According to TASK, an O vacancy near the interface of orthorhombic HfO₂(100) on amorphous SiO₂ (distance from interface 2 into o-HfO₂: 0.3 Å, site bonded to 2 hafnium and 1 silicon atoms) (remark: one site in one model; the same calculation in HSE06 missed its lab check) has an effective correlation energy U (negative for negative-U behavior), charge state -1 of 0.16 eV.

At the r2SCAN meta-GGA level, a P vacancy near the interface of HfO2 on In-terminated InP(001) (8.0 Å into the InP from interface 1, the upper cation-terminated (001) face of InP against HfO2, at a site bonded to 4 In) (remark: one site in one model; not converged with the cell's size; the same calculation in HSE06 missed its lab check) shows an effective correlation energy U (negative for negative-U behavior), charge state +2 of -0.40 eV, an effective correlation energy U (negative for negative-U behavior), charge state +1 of 1.12 eV and an effective correlation energy U (negative for negative-U behavior), charge state 0 of -0.18 eV.

At the HSE06 hybrid DFT level, O at an interstitial site in amorphous In-Zn oxide (In:Zn = 5:1 at. ratio) (at a site where it sits at charge 0 as a peroxide ion, one O bonded to Zn at 2.02 and 2.04 Å and In at 2.26 Å, the other O to In at 2.14 and 2.15 Å) (remark: a learned potential made the glass; not checked against measurements, and a related check on crystals missed; a single hole may be bound too weakly; one site in one model; includes a lasting rearrangement of the glass) shows a correlation energy U of 0.46 eV.

At the HSE06 hybrid DFT level, Ga vacancy point defect near the junction of GaN(0001) and Al₀.₅Ga₀.₅N lattice-coherent with it in the plane (6.2 Å inside GaN from its Ga-polar (0001) interface with Al₀.₅Ga₀.₅N (interface 1), bonded to 4 N) (remark: one site in one model; the defect moves or rebonds away from this site; a broken-symmetry spin state; this method missed its lab check) shows an effective correlation energy U (negative for negative-U behavior), charge state +2 of 0.03 eV and an effective correlation energy U (negative for negative-U behavior), charge state +1 of -0.25 eV.

According to r2SCAN meta-GGA, a Ge vacancy near the interface of HfO2 on Ge(001) (7.5 Å into the Ge from interface 1, the upper (001) face of Ge against HfO2, at a site bonded to 4 Ge) (remark: one site in one model; not converged with the cell's size; an unsure charge correction; the same calculation in HSE06 missed its lab check) has an effective correlation energy U (negative for negative-U behavior), charge state -3 of 0.28 eV.

According to TASK, the C_3≡C• centre near the SiO₂/diamond(111) interface (0.9 Å into the diamond from interface 2) (remark: one site in one model; the same calculation in HSE06 failed its lab check on Si and SiC) has an effective correlation energy U (negative for negative-U behavior), charge state 0 of 2.95 eV.

At the HISS level, O_i near the Al₂SiO₅/GaN(0001) interface (3.1 Å into the amorphous Al2SiO5 from interface 2, the N face, (000-1), of GaN against Al2SiO5, bonded to 1 Al + 1 O at charge +1, bonded to 1 Al + 1 Si at charge -2) (remark: one site in one model; includes a wider rearrangement of the stack; the defect moves or rebonds away from this site; the same calculation in HSE06 missed its lab check) shows an effective correlation energy U (negative for negative-U behavior), charge state -1 of -0.26 eV.

According to HSE06 hybrid DFT, N on Si's site near the interface of SiO2 on the polar faces of 4H-SiC (0.6 Å into the 4H-SiC from interface 2, the C face, (000-1), of 4H-SiC against SiO2, at a site bonded to 4 C) (remark: one site in one model; includes a wider rearrangement of the stack; this method missed its lab check) has an effective correlation energy U (negative for negative-U behavior), charge state 0 of 0.69 eV, an effective correlation energy U (negative for negative-U behavior), charge state -1 of 1.80 eV and an effective correlation energy U (negative for negative-U behavior), charge state -2 of -0.31 eV.